* monoclinic HfO2 (P21/c), Hf-site Ru, charge 0, spin 1, about C1 symmetry, nucleus: Hf with 7 O at 2.04 to 2.22 Å, 3.16 Å from the atom with the most spin: DD-PBE0 on HSE06 geometries net spin within the atom's Voronoi cell 0.001 electrons
* gaseous TeH(NHMe), name: hydrido(methylamido)tellurium: ωB97M-V//ωB97X-D3(BJ) Te 5p contribution to the hole orbital after ionisation without geometry relaxation 96 %, root-mean-square orbital radius r_rms of the electron removed by vertical ionization 1.6 Å
* amorphous In-Ga-Zn oxide (In:Ga:Zn = 2:3:1), O atom (bonded to 2 Ga and 1 Zn; 3.37 Å from the defect) at an O vacancy holding one H (charge -1; as H on metal; the missing O was bonded to 1 In and 2 Ga; nearest metals Ga at 2.0 Å, In at 2.1 Å, Ga at 2.2 Å, Ga at 2.6 Å and Ga at 3.4 Å): r²SCAN (remark: not checked against measurements; a learned potential made the glass; it may ionize in a larger cell; metals trap two of the electrons, and in HSE06 such forms are almost never as stable as charge +1; without the cell's charged background, about 0.2 eV higher per unit of positive charge; with the core hole its sign may differ) ΔEB(O 1s, initial state) with respect to the pristine-film O average -0.82 eV, ΔEB(O 1s, initial state) with respect to the same site in the defect-free cell -0.26 eV
* PdAl (P213), randomly placed Al atoms on Pd sites, 6.2 per 100 lattice sites, or 12% of the Pd sites: GGA-PBEsol ρ 7.06 g/cm3, volume dilatation referred to a perfect lattice of as many sites (uncertain by no less than 0.5 percentage points) 1.9 %
* otherwise H-terminated Si(001)-(2×1), reaction Si2H6(g) → SiH3* + SiH3* (dissociative adsorption) at neighbouring atoms of two dimers in one row (bare Si and bare Si), 2.36 nm² cell: rev-vdW-DF2//r2SCAN+rVV10 (remark: not checked against measurements) ΔE_ads before reaction (negative if bound) -0.43 eV, reaction energy ΔE, separated reactants → product -2.75 eV
* Sb-doped Ge (Fd-3m, 6.8×10²⁰ cm⁻³, 1.56 at.% substitutional Sb), periodic array of neutral dopants, at the undoped r2SCAN lattice, no spin-orbit coupling, conduction band edge taken at L: HSE06 on r2SCAN geometries (remark: not checked against measurements) carrier group velocity at the Fermi surface divided by that of the pristine host band, corrected for the array's zone folding 1.01, Fermi-surface spectral weight of the unfolded band 98 %, site-projected band weight on Sb (Fermi surface) 3.3 %, Fermi-surface band character from the original atom on the dopant site, before substitution 1.6 %
* amorphous InGaZnO4 quenched at 3 K/ps, Ga atom (bonded to 5 O; 3.15 Å from the defect) at an O vacancy holding one H (charge +1; as H on metal; the missing O was bonded to 3 In and 1 Zn; nearest metals Zn at 2.0 Å, In at 2.0 Å, In at 2.7 Å, In at 3.1 Å and Ga at 3.3 Å): LAK on r2SCAN geometries (remark: such values missed their lab check; a learned potential made the glass) gallium-71 quadrupolar coupling C_Q 15.7 MHz
* the gas-phase dissociative ionization e⁻ + SnHF → SnF + H⁺ + 2 e⁻: PBE0-D3(BJ)//ωB97X-D3(BJ) (remark: not checked against measurements) thermodynamic threshold energy at 0 K 16.09 eV
* fcc Ir (Fm-3m), Co on Ir's site: RPBE (remark: the same calculation in PBEsol missed its lab check) triply degenerate eigenvalue of the elastic dipole tensor (> 0 for dilatation of the crystal) -5.7 eV
* amorphous In-Ga-Zn oxide (In:Ga:Zn = 1:3:6), O atom (bonded to 1 Ga and 3 Zn at 1.87 to 2.43 Å), defect-free, quenched sample 3: r2SCAN with semicore states (remark: such values missed their lab check; a learned potential made the glass) C_Q(¹⁷O) 3.50 MHz
* gas-phase dissociative attachment (e + BH(NH2) → NH2 + BH⁻): B2GP-PLYP-D3(BJ)//ωB97X-D3(BJ) (remark: not checked against measurements) thermodynamic threshold energy at 0 K 4.98 eV
* dissociative electron attachment to gas-phase RhCl(OH) forming OH⁻ and RhCl: ωB97M-V//ωB97X-D3(BJ) (remark: not checked against measurements) thermodynamic threshold energy at 0 K 1.21 eV